Calculated properties

At the DFT (r2SCAN) level, the (110) surface of C15 ZrFe2 (Fd-3m) (ending in ZrFe over Fe) shows a work function of 3.80 eV.